First-principles data

amorphous GaZnO_x (Ga/Zn = 2/1), Ga atom (bonded to 4 O; to 5 O without the defect; 3.49 Å from the defect) at an O vacancy (charge +2; the missing O was bonded to 2 Ga and 1 Zn; nearest metals Zn at 1.8 Å, Ga at 2.1 Å, Ga at 2.6 Å, Zn at 3.0 Å and Ga at 3.3 Å) by r2SCAN (remark: such values missed their lab check; a learned potential made the glass; the sign means little, as η is near 1) -> quadrupole interaction constant C_Q of the ⁷¹Ga nucleus -16.1 MHz, EFG asymmetry parameter η 0.96
Al₃InP₄ in #215, Cu_In defect, atomically ordered alloy by r2SCAN with HSE06 band edges (remark: this method missed its lab check) -> upper limit of the stable charge-state range 1 e, lowest stable charge state -2 e